First-principles data

Compound	Symmetry	System	Functional	Energy of formation [eV]
Al₃GaP₄	No. 1	neutral Ga-on-P antisite defect (site 2 of 4), 32-atom supercell, referenced to the pure elements	PET-OMat-S (machine-learned potential)	3.28